At the GGA-PBEsol level, orthorhombic MoO6S3W2 (space group Cmmm) shows a volume of 18.2 Å³ per atom. According to r²SCAN, monoclinic N3NbTaZr (space group Cm) has a density of states within about 0.4 eV of the Fermi level of 0.319 states/eV per atom. According to GGA-PBEsol, Cl substituting for Br in K2OsBr6 (space group Fm-3m) (1 in 24) (remark: doubtful: the result may have an error that comes from the set-up or the analysis) has a density of states within about 0.4 eV of the Fermi level of 0.453 states/eV per atom. At the PET-OMat-S+D3(BJ) (machine-learned potential) level, trigonal CaI6LaNa(11-20) (space group P312) (11.9 Å film) shows a surface energy of 0.30 J/m². At the MACE-MPA-0 (machine-learned potential) level, a neutral iodine vacancy in tetragonal ordered Rb0.5K0.5Br0.5I0.5 (space group P4/mmm) (32-atom cell, from the pure elements) shows a formation energy of 3.05 eV. At the GGA-PBEsol level, hexagonal GaInO3 (space group P6_3/mmc) shows a computed band gap of 1.55 eV. In the lab, GaInO3 (β-Ga2O3 type, C2/m) shows a band gap of 3.3 eV (approximate). At the WC level, cubic Fe(111) (space group Fm-3m) (3.9 Å film) shows a density of states within about 0.2 eV of the Fermi level of 1.996 states/eV per atom and a largest spin moment on one atom of 0.000 μB. According to PET-OMAD-S (machine-learned potential), AlGaP2 (space group Pmmn) has a volume of 16.2 Å³ per atom.